DFT results

hexagonal Al1 Cu1 Ni1 Zr1 in No. 187 / EAM (force field) / frequency of the lowest Γ-point optical mode (negative values denote imaginary frequencies): 88.99 cm-1